| Crystal | Symmetry | Theory | Heat of formation [eV atom⁻¹] | measured |
|---|---|---|---|---|
| Tl2ZnSiSe4 | I-42m | r²SCAN+rVV10 | -0.61 | - |
| Ba2Pd5P4 | Fmmm | DFT-r2SCAN | -0.80 | - |
| Cs2LiHgBr5 | Cmc21 | r²SCAN+rVV10 | -1.48 | - |
| Cs2Rb2CdP2 | R-3m | r²SCAN+rVV10 | -0.44 | - |
| CsTl2Br4 | Cmcm | r²SCAN+rVV10 | -1.12 | - |
| LiFeF5 | C2/c | r²SCAN+U | -2.45 | - |
| Cu2O | Cmcm | DFT-r2SCAN | -0.39 | Cu2O (cuprite, Pn-3m): formation enthalpy = -168.6 kJ/mol (298 K) |
| Ba2Zn3Sn4Ge | P-4m2 | DFT-r2SCAN | -0.42 | - |